Simulation summary

When the band of the rock of NH2 bonded to Si (mixed with the rock of CH3 bonded to Si; 2 modes per cell) at the reacting site after the step N-H* + SiMe3(NMe2) → N-SiMe3* + HNMe2 on (NH₂ + H)/Si(100)-(2×1) with one pair on every dimer and all pairs oriented alike along the row (cell area 1.2 nm²) is calculated with PBEsol (remark: the product may have lower forms), the intensity-weighted mean harmonic frequency is 833 cm⁻¹.

We ran rev-vdW-DF2 on the band of the O-H stretch of OH bonded to Si (2 modes per cell) at the reacting site before the step O-H* + SiH2I2 → O-SiH2I* + HI on a-SiO₂ with 4.1 surface OH sites per nm² (cell area 1.5 nm²) (remark: such values missed their lab check in r2SCAN+rVV10; one small patch, and a learned potential made the glass) and found that its intensity-weighted mean harmonic frequency is 3716 cm⁻¹.